First-principles data

- (10-10)-oriented Sn2NiF6 surface (P-3, no. 147), 5.1 Å thick film: r2SCAN+rVV10 largest spin moment on one atom 1.748 μB
- Fr2PdBr6 (Fm-3m, no. 225), neutral francium vacancy, 36-site supercell: SCAN+rVV10 largest spin moment on one atom 0.038 μB
- Cs3MnH5 (I4/mcm, no. 140): DFT (PBEsol) largest spin moment on one atom 3.458 μB
- FeCoNi3 (P3m1, no. 156), substitutional ruthenium on the cobalt site (next to 6 Co, 3 Fe and 3 Ni), dopant: Ru, 25%: DFT (r2SCAN) largest spin moment on one atom 2.789 μB
- CsGdS2 (P63/mmc, no. 194): BEEF-vdW largest spin moment on one atom 6.748 μB
- (010)-oriented monoclinic lanthanum cobalt manganite surface, 8.1 Å thick film: DFT (r2SCAN) largest spin moment on one atom 2.743 μB
- VInF3 (Pm-3m, no. 221), substitutional molybdenum on the vanadium site, 1 out of 6: DFT (PBEsol) (remark: doubtful) largest spin moment on one atom 2.308 μB
- (100)-oriented Sr2Ag2NiO2Se2 surface (I4/mmm, no. 139), 7.9 Å thick film: hybrid DFT (HSE06) largest spin moment on one atom 1.687 μB
- CaMnF6 (R-3): DFT (r2SCAN) largest spin moment on one atom 2.568 μB
- VH4O2Cl2 (C2/m, no. 12): MS-B86bl (remark: not the ground state; doubtful: it relaxed to a cell whose proportions differ from the given one's by over 8%) largest spin moment on one atom 2.681 μB
- EuTiO3Cl, (100) surface slab, ~9 Å thick, outermost O replaced by Se: HSE12 largest spin moment on one atom 6.014 μB
- PuOBr (plutonium oxybromide) (P4/nmm, no. 129), (100) surface, 6.1 Å thick film: DFT (r2SCAN) largest spin moment on one atom 5.005 μB